Calculated properties

[r2SCAN meta-GGA] ordered Si0.5Ge0.125Sn0.375 [Cmm2], +4.5% (001) biaxial strain (remark: without LO-TO splitting): ω_max(Γ) = 385 cm⁻¹
[EV93] Li2CaMgBr6 [R3] (remark: doubtful): CBM effective mass = 1.27 mₑ
[r²SCAN+SOC] Ta3Cr [P4/mmm], -1% (100) biaxial strain: DOS near EF (about ±0.2 eV) = 1.193 states/eV per atom, mean magnitude of the group velocity on the Fermi surface = 4.245 10⁵ m/s, strain-induced change in total energy = 2.059 meV atom⁻¹, average in-plane stress (σxx + σyy)/2 (tensile > 0) = -2.211 GPa
[MACE-MPA-0+D3(BJ) (machine-learned potential)] BaSr2Hf3O9 [P4/mmm]: polycrystalline shear modulus in the Voigt-Reuss-Hill approximation = 101.2 GPa, VRH Young's modulus = 252.7 GPa, stiffness matrix element C11 = 337.7 GPa, stiffness matrix element C12 = 84.25 GPa, stiffness matrix element C13 = 82.35 GPa, stiffness matrix element C33 = 336.8 GPa